crystal  space group  method  volume [Å³/atom]
Pb3Ta4O13  R3m  r2SCAN  14.8
Pt5C2O2Cl10  P-1  r2SCAN+D4  22.5
EuZrSiO5  C2/c  r2SCAN+rVV10  13.2
scheelite LiLuF4  -  r2SCAN  11.5
Lu2Ni14Si3  R-3m  r2SCAN  11.9
Tl3B2Cl9  P-1  r2SCAN+rVV10  27.0
La3V4O12  Pmmm  PBE  12.0
CsKBe2O3  Cm  r2SCAN+rVV10  16.3
FeIn3O5(OH)2  R3m  r2SCAN+rVV10  11.2
Tl2Hg3Se3S  C2  r2SCAN+rVV10  27.2
Y5Bi3F  P63/mcm  r2SCAN  25.5
NaCd4Sb3  R-3m  r2SCAN  29.1